First-principles data

Crystal, Symmetry, Case, Theory, "Phonon-limited resistivity at 300 K along the best direction in r2SCAN, with any correction for spin-orbit coupling [μΩ cm]", "Ratio of the highest to the lowest resistivity by direction in r2SCAN, with any correction for spin-orbit coupling", "Phonon-limited resistivity at 77 K by Ziman's formula in r2SCAN, with any correction for spin-orbit coupling [μΩ cm]", "Rise of the phonon-limited resistivity with temperature at 300 K in r2SCAN, with any correction for spin-orbit coupling [% per K]", "Drude lifetime of the electrons at 300 K in r2SCAN, with any correction for spin-orbit coupling [fs]", "Plasma energy in r2SCAN, with any correction for spin-orbit coupling [eV]"
tetragonal Al2Ni3Zn, P4/mmm, spin-orbit: if heavy, DFT (r2SCAN), 7.06, 1.02, 1.09, 0.367, 16.1, 6.54